Formula	Space group	Method	Remark	Magnetic moment [μB/atom]
LiPdTl2Bi2	#22	PBE	-	0.0
LiMn3P2	#115	r²SCAN	the magnetic order is undecided	0.0
Li6Al3As	#164	PBE	-	0.0
Sc2Pt2In	#156	r²SCAN	-	0.0
Sr3CdPb2	#164	r²SCAN	-	0.0
tetragonal WSi2	#139	r²SCAN	-	0.0
Os7Si3B5	P-62m	r²SCAN	-	0.0
Ni2SiP3	#6	r²SCAN	-	0.0
Ni7Ti2O11	#2	r2SCAN+U	-	0.0
NaBH4	P63mc	r²SCAN	-	0.0
Mg6SiSb2Te	#1	PBE	-	0.0
MgSnP2	#65	r2SCANh	-	0.0
ZnCoMoCl7	#36	PBE	-	0.0
Tl2MgNiCl6	P-3m1	r2SCAN+rVV10	-	0.0
Ba4N2Te	P2/m	r²SCAN	-	0.0
CuMoS2	Pc	r²SCAN	-	0.0